compound, case, method, remark, I_IR per cell (E ⊥ surface) [km/mol]
α-cristobalite SiO2(101) with a single-silanol density of 4.9 nm⁻², "band of the umbrella of CH3 bonded to Si (3 modes per cell) at the reacting site before the step O-SiMe3* + Sn(NMe2)4 → O-Sn(NMe2)3* + SiMe3(NMe2) (earlier: SiMe3(NMe2) binds at O-H and loses NMe2 as HNMe2), simulation cell of 1.6 nm²", r²SCAN+rVV10, not checked against measurements, 18